First-principles data

## tetragonal-phase HfO₂ with space group P42/nmc, clamped to the polar phase's (001) plane at -2% biaxial strain, in its own lowest orientation
r2SCAN+rVV10 results
remark: not checked against measurements
shortest edge of the pseudocubic cell: 4.918 Å
middle edge of the pseudocubic cell: 5.126 Å
longest edge of the pseudocubic cell: 5.197 Å

## gas-phase electron-impact dissociative ionization NHBr₂ + e⁻ → H⁺ + NBr₂ + 2e⁻
B2GP-PLYP-D3(BJ)//ωB97X-D3(BJ) results
remark: not checked against measurements
thermochemical threshold energy at 0 K: 17.01 eV

## clean Cu(111), reaction HfCp(NMe2)3 → Hf(NMe2)3* + C5H5* (HfCp(NMe2)3 = (cyclopentadienyl)tris(dimethylamido)hafnium), 0.88 nm² cell
RPBE//r2SCAN+rVV10 results
remark: not checked against measurements
reaction energy (from the separated reactants to the adsorbed products, with the surface annealed): 1.46 eV

## densified amorphous SiO2, reaction Si-O + HF → Si-F + H-O of one molecule with one Si-O bond, at one 1.65 Å bond picked for a low transition state, with the attacked Si bonded to 4 O, and the leaving O to 2 Si at an angle of 123° to the bond, with the molecule beside it, before it reacts
r2SCAN+rVV10 results
remark: the glass is a bond-switching model
Bader charge of the attacked Si: 3.26 e
Bader charge of the leaving O: -1.62 e
Bader charge of the molecule's F: -0.80 e
Bader charge of the transferred H: 0.75 e

## electron-impact fragmentation of OsI₃ gas into the cation OsI₂⁺ and the atomic anion I⁻
B2GP-PLYP-D3(BJ)//ωB97X-D3(BJ) results
remark: not checked against measurements
thermochemical threshold energy at 0 K: 7.92 eV

## gaseous Mo(PhEt)2⁺, cation of: bis(ethylbenzene)molybdenum
ωB97M-V//ωB97X-D3(BJ) results
ground-state spin multiplicity: 2

## Ge, single vacancy paired with the O interstitial (V_{Ge}–Oᵢ), at the measured lattice, charge -1, spin 1/2, about Cs symmetry, nucleus: Ge with 4 Ge at 2.45 to 2.49 Å, 7.51 Å from the atom with the most spin
HSE results
remark: probably depends on the cell's size; sensitive to the k-mesh; the isotropic part lacks core polarization
principal ⁷³Ge hyperfine value (smallest in size): -15.9 MHz
principal ⁷³Ge hyperfine value (middle in size): -16.5 MHz
principal ⁷³Ge hyperfine value (largest in size): -19.8 MHz

## clean Ru(0001), inhibitor layer of butyltrihydroxysilane (bound by Si(nBu)(OH)3 → SiC4H11O3* + ½ H2), 1.57 nm² cell
RPBE//r2SCAN+rVV10 results
remark: r2SCAN+rVV10 missed its lab check on layers' densities and losses
reaction energy per added molecule (from 3.8 to 4.4 per nm²): 0.42 eV
reaction energy per added molecule (from 4.4 to 5.1 per nm²): 2.52 eV
reaction energy per added molecule (from 5.1 to 5.7 per nm²): 3.14 eV

## the gas-phase ion-pair formation e⁻ + Mg(NMe2)(OH) → Mg(OH)⁺ + NMe2⁻ + e⁻
r2SCAN-D4//ωB97X-D3(BJ) results
remark: not checked against measurements
thermochemical threshold energy at 0 K: 9.62 eV

## amorphous 5:1:3 indium-gallium-zinc oxide, Zn atom (bonded to 3 O and 1 H; to 4 O without the defect; 1.66 Å from the defect) at interstitial H (charge -1; as H on metal; nearest metals Zn at 1.6 Å, Zn at 1.7 Å, Zn at 2.9 Å, In at 2.9 Å and Ga at 3.0 Å)
LAK on r2SCAN geometries results
remark: such values missed their lab check; a learned potential made the glass; usually not the lowest form at this charge; the sign means little, as η is near 1
quadrupole coupling C_Q of ⁶⁷Zn: 17.1 MHz

## amorphous Si₃₆O₇₅H₆ cell representing SiO₂ with one OH per six silicon atoms, reaction Si-OH + HF → Si-F + H2O of one molecule with one Si-OH bond, at one 1.62 Å bond picked for a low transition state, with the attacked Si bonded to 4 O, and the leaving O to 1 H and 1 Si at an angle of 122° to the bond
PBE0-D3(BJ) on r2SCAN+rVV10 geometries results
remark: the glass is a bond-switching model; the highest of 2 saddles
calculated gap of the cell at Γ (at the transition state): 8.24 eV

## an isolated pair of neutral C and Ru atoms, lowest electronic state found, classical scattering by the repulsive part of the potential, by centre-of-mass energy
scalar-relativistic MP2 results
remark: not checked against measurements; far from CCSD(T), as second order isn't enough
momentum-transfer cross section (at 100 eV): 2.29 Å²
momentum-transfer cross section (at 300 eV): 1.43 Å²
momentum-transfer cross section (at 1000 eV): 0.685 Å²
momentum-transfer cross section (at 3000 eV): 0.302 Å²